First-principles data

Formula & Case & Theory & Remark & Result \\
\hline
initially bare In0.5Ga0.5As(110), after adsorbing 8.2 Cl per nm² & 1.46 nm² cell & r2SCAN+rVV10 & a rebuilt layer, which a real surface needn't reach; the alloy is an ordered stand-in & mean net atomic charge (Bader) of added Cl with 1 Ga neighbors -0.59 e; mean Cl-Ga bond length for added chlorine bonded to 1 Ga 2.164 Å \\
originally adsorbate-free (001) facet of anatase TiO$_2$ after an uptake of 0.8 HCl per nm² & 1.28 nm² cell & r2SCAN+rVV10 & a rebuilt layer, which a real surface needn't reach; the starting surface has a lower form & mean net atomic charge (Bader) of added Cl with 1 Ti neighbors -0.61 e; mean Cl-Ti bond length for added chlorine bonded to 1 Ti 2.290 Å \\
diamond(111), with one H on each top C atom, after replacing 1.1 H per nm² by F & 0.88 nm² cell & r2SCAN+rVV10 & - & mean net atomic charge (Bader) of added F with 1 C neighbors -0.68 e; mean F-C bond length for added fluorine bonded to 1 C 1.424 Å \\